Computed values

Compound, Symmetry, Functional, MLIP-relaxed volume [A^3/atom], ML-potential formation energy E_form [eV/atom], ΔE above competing phases (ML potential) [meV per atom]
tetragonal BaIrAl, P4/nmm, "the learned potential PET-MAD, at its own relaxed structure and not DFT's", 25.05, -0.622, 75